crystal; symmetry; system; experiment; theory; result
rhombohedral LaGaO3; R-3c; -; LaGaO3 (orthorhombic perovskite, Pnma): band gap = 4.4 eV; DFT-HSE06; calculated band gap E_g 5.49 eV
RhSn4; P3_121, trigonal; +1% biaxial strain in the (11-20) plane; -; MACE-MPA-0 (machine-learned potential); "strain energy 1.696 meV per atom; average in-plane stress (tensile positive) 1.139 GPa"
LiRhSi2; P4/nmm, tetragonal; -; -; DFT-PBEsol; ΔE_f -0.46 eV/atom
ordered Cd0.25Hg0.75S; P-43m, cubic; +3% biaxial strain in the (110) plane; -; DFT-HSE06; calculated band gap E_g 0.61 eV
Ti6CuTe2; P-62m, hexagonal; on the lattice of Zr6CuTe2; -; SG4; near-Fermi-level density of states (DOS, window half-width ≈ 0.2 eV) 1.017 states/eV per atom
La2Ir3CuGa4; P-4m2; -1% biaxial strain in the (110) plane; -; DFT-r2SCAN; ε_⊥ (normal to the (110) plane) 1.814 %
La4Zn4InSn3; Pm; -; -; HISS; calculated band gap E_g 0.00 eV
Hf4Ni3; P6/mmm, hexagonal; -; -; r²SCAN+rVV10; calculated band gap E_g 0.00 eV
WHfO4; P213; -; -; PET-OMat-S (machine-learned potential); average volume per atom 10.9 Å^3/atom
Ag3AlGa2S6; P31m; P31m order with 33% unlike pairs; -; DFT-HSE06; ΔE_f -0.58 eV/atom
CoPd2PtSe6; R-3, rhombohedral; -; -; optB86b-vdW; near-Fermi-level density of states (DOS, window half-width ≈ 0.2 eV) 0.557 states/eV per atom
NaScW2O8; P-3m1; on the lattice of NaAlW2O8; -; MS0; "E_onset (α = 10 μm⁻¹) 4.819 eV; optical reflectivity at a wavelength of 589 nm 11.75 %; real refractive index (589 nm) 2.043; optical extinction coefficient at a wavelength of 589 nm 0.000; real refractive index (193 nm) 2.062; optical extinction coefficient at a wavelength of 193 nm 1.080"